Calculated properties

Formula & Symmetry & Functional & Volume per atom [Å³/atom] \\
\hline
orthorhombic VTiC$_{2}$ & Pmmm, no. 47 & r2SCAN & 10 \\